Calculated properties

β-Si3N4(0001) with 6.0 NH2 and 6.0 NH per nm², band of the scissor of NH2 bonded to Si (mixed with the scissor of NH2 bonded to Hf; one mode per cell) at the reacting site before the step N-Hf(NH2)(NMe2)2* + NH3 → N-Hf(NH2)2(NMe2)* + HNMe2 (earlier: Hf(NMe2)4 binds at N-H and loses NMe2 as HNMe2, then NH3 replaces the grafted group's NMe2 with NH2, releasing HNMe2), 1.5 nm² cell | PBEsol (remark: such values missed their lab check in r2SCAN+rVV10) | harmonic wavenumber 1459 cm-1